The Mg interstitial (Mg_{i}) in zincblende SiC (N_defect = 1e20 cm^-3, charge state +2, free-carrier scattering omitted) was studied in HSE06 (partly with r2SCAN force constants) + T-matrix and Boltzmann transport (remark: the same calculation in r2SCAN missed its lab check on dopants that give free carriers; the defect's scattering is probably a little low), where its average phonon-defect scattering rate at 2 THz equals 0.14 ns⁻¹, its average phonon-defect scattering rate at 3 THz equals 0.84 ns⁻¹, its average phonon-defect scattering rate at 4 THz equals 3.2 ns⁻¹, its average phonon-defect scattering rate at 6 THz equals 24 ns⁻¹, its average phonon-defect scattering rate at 8 THz equals 120 ns⁻¹ and its average phonon-defect scattering rate at 12 THz equals 220 ns⁻¹.